DFT results

crystal	symmetry	case	functional	density of states within about 0.4 eV of the Fermi level [states/eV per atom]
Nb7B6S	P-1	far pair	mBEEF	0.364
Ag₃Ca₄Rh	R3̄m, no. 166	-	r²SCAN	0.482
PPd₂	P31m, no. 157	Zn_Pd (11-fold site), 1 of 18 replaced	HISS	0.329
Pd7CuP2	Fmmm	Au substituting for Pd (12-fold site), 1 in 21	r2SCAN+rVV10	0.440
NbWSi3C5	P3m1	B substituting for C (site 4 of 5), 1 in 20	HSE12	0.192
Mg3Y3Hg3Tl2In	Imm2	-	MVS	0.300
Sn₃Ti₅	P6₃/mcm, no. 193	As_Sn, x_As = 8.33%	PBEsol	0.899
GeOsSc	P6̄2m, no. 189	-	MS-PBEl	0.281